First-principles data

At the a fit to the RPA's screening (on r2SCAN's bands) level, InAlSeS₂ [#36] shows an inverse screening length of 1.21 Å⁻¹.
According to r2SCAN+U, CrSb3(PO4)6 [R3] has a volume per atom of 13.0 A^3/atom.
At the HSE06 level, Y₂MoTe₃O₁₂ [#62] shows a calculated VBM–CBM gap of 4.09 eV.
According to r2SCAN, AgZnGa [#156] has a volume per atom of 16.2 A^3/atom.
According to r2SCAN, orthorhombic yttrium trifluoride [#62] has a density ρ of 5.06 g/cc, an E_compound − E_competing phases of -1051 meV/atom and a cohesive energy of 6.18 eV atom⁻¹. Experiment gives YF3 (Pnma) a density of 5.069 g/cm³ and a cohesive energy of 6.14 eV per atom (heats of formation).
At the r2SCAN+rVV10 level, Sn₂Sb₂Te₅ [#164] shows a net magnetization of 0.00 Bohr magnetons per atom.
According to r2SCAN, the ReRu₃ (101̄0) surface [#194] has a work function of 4.70 eV.
At the Meep, on r2SCAN level, Th2Zn17-type Sm₂Fe₁₅Al₂ shows an extinction ratio of the wire-grid polariser at a wavelength of 248 nm of 20.9 dB and a wire-grid polarizer transmittance at 248 nm of 45 %.